Compound & Symmetry & System & Functional & Remark & Formation enthalpy [eV] \\
\hline
InNiSb & F4̄3m, #216 & neutral antimony-site vacancy, 24-atom cell, from the pure elements & r2SCAN+rVV10 & doubtful & 1.58 \\
CrNbCN & R3m & neutral Cr-on-Nb antisite, 28-atom cell, from the pure elements & DFT (r2SCAN) & - & 1.36 \\
V₂Ru₃In & P4/mmm, #123 & neutral vanadium-on-indium antisite defect, 24-atom cell, from the pure elements & DFT (r2SCAN) & doubtful: it includes the strain energy of another functional's geometry & 0.20 \\
Y₆As₅S & C2/m, #12 & neutral yttrium-site vacancy (site 2 of 2), 36-atom cell, from the pure elements & hybrid DFT (HSE06) & doubtful: it includes the strain energy of another functional's geometry & 4.92 \\
Pt4Cu5Ge & P-1 & neutral Pt vacancy (next to 7 Cu, 2 Ge and 3 Pt), 30-atom cell, from the pure elements & DFT (r2SCAN) & - & 1.36 \\
HfZr2Pd & P4/mmm & neutral Pd-on-Zr antisite, 32-atom cell, from the pure elements & DFT-PBEsol & - & -0.17 \\
HfTa₃C₂ & P6₃/mmc, #194 & neutral tantalum-site vacancy (6-fold site), 48-atom cell, from the pure elements & hybrid DFT (HSE06) & doubtful: it includes the strain energy of another functional's geometry & 5.52 \\
Mg₁₄AgIn & P4/mmm, #123 & neutral magnesium-site vacancy (site 3 of 5), 32-atom cell, from the pure elements & rVV10 & doubtful: it includes the strain energy of another functional's geometry & 0.63 \\
NiAl5 & I4/mcm & neutral Ni vacancy, 48-atom cell, Ni-rich & vdW-DF-cx & doubtful: it includes the strain energy of another functional's geometry & 2.68 \\
Ca2Pd3Au & R-3m & neutral Ca-on-Au antisite, 24-atom cell, from the pure elements & LAK & doubtful: it includes the strain energy of another functional's geometry & 1.69 \\
ZrS₂Br₂ & - & neutral zirconium-site vacancy in a sheet, 30-atom cell, from the pure elements & DFT (r2SCAN) & - & 8.23 \\
Ta₄VN₅ & P6̄m2, #187 & neutral vanadium-site vacancy, 40-atom cell, from the pure elements & hybrid DFT (HSE06) & doubtful: it includes the strain energy of another functional's geometry & 3.92 \\
Hf₄BC₃ & Pm3̄m, #221 & neutral hafnium-site vacancy (next to 6 C), 32-atom cell, from the pure elements & r2SCAN+rVV10 & doubtful: it includes the strain energy of another functional's geometry & 10.32 \\
BeZn₃S₂Se₂ & Cmm2, #35 & neutral zinc-site vacancy (site 2 of 2), 32-atom cell, from the pure elements & DFT (r2SCAN) & - & 3.98 \\
Mg₂Cd₃SSe₄ & Cm, #8 & neutral selenium-site vacancy (site 2 of 4), 30-atom cell, from the pure elements & DFT (LDA) & doubtful: it includes the strain energy of another functional's geometry & 3.07 \\
TaAu₂Cu & P4/mmm, #123 & neutral tantalum-on-copper antisite defect, 32-atom cell, from the pure elements & BEEF-vdW & doubtful: it includes the strain energy of another functional's geometry & 1.62 \\